DFT results

Nb3Cr [Fm-3m], (110) surface plane, 4.5 Å thick film by HISS -> work function Φ 4.37 eV
Fe2Pt2Ni3 [I4/mmm], (101) surface plane, 7.8 Å thick film by DFT-r2SCAN -> work function Φ 4.52 eV
YSc2Al [P4mm], (110) surface plane, 9.4 Å thick film by DFT (LDA) -> work function Φ 2.78 eV
TiCu3Al2 [P6_3/mmc], (10-10) surface plane, 10.6 Å thick film by r²SCAN+rVV10 -> work function Φ 4.47 eV
BaSrMgIn [F-43m], (110) surface, 11.7 Å film by DFT-PBEsol -> work function Φ 2.42 eV
Y2TeS [R3m], (11-20) surface plane, 4.0 Å thick film by MS-PBEl -> work function Φ 3.26 eV
Sc2NbZn [P4/mmm], (110) surface plane, 4.3 Å thick film by DFT-r2SCAN -> work function Φ 3.67 eV
PdFeOTe [P4/nmm], (101) surface plane, 3.5 Å thick film by DFT-HSE06 (remark: doubtful: the cells may differ in a second way, such as a distortion that only some of them made, so their differences needn't come from the stated change) -> work function Φ 5.22 eV